Compound & Case & Functional & Remark & Filled Kohn-Sham level of H relative to the conduction band minimum, charge -1 [eV] \\
\hline
interstitial hydrogen in amorphous indium gallium tin oxide (In:Ga:Sn = 4:1:1) & avg. over sites & HSE06 & a learned potential made the glass; probably too shallow; leaves out levels buried in the valence band, so may be too shallow & -1.61 \\
interstitial H in amorphous In-Ga-Sn-Zn oxide (In:Ga:Sn:Zn = 2:1:1:2) & mean over 3 sites with 1×In + 1×Zn around each & HSE06 & a learned potential made the glass; probably too shallow; leaves out levels buried in the valence band & -1.94 \\
interstitial H in non-crystalline In-Hf oxide of metal ratio In:Hf = 5:1 & avg. over sites & r²SCAN & a learned potential made the glass; probably too shallow; leaves out levels buried in the valence band, so may be too shallow & -1.24 \\